First-principles data

[PBEsol ΔSCF on r2SCAN+rVV10 geometries] dried amorphous SiO2, with strained, exposed Si and 1.4 free OH per nm², C atom (in C4H10N; bonded to 2 H, N and C; one of 2 alike) of reacted SiH2(NEt2)2 (split into C4H12NSi (on O) and C4H10N (on Si)), coverage 0.69 per nm² (remark: not checked against measurements; one small patch, and a learned potential made the glass; the surface is metastable, as it has a lower form; other products may be lower): C 1s binding energy shift relative to the C bonded to 2 H, N and C in SiH2(NEt2)2 vapor = 0.02 eV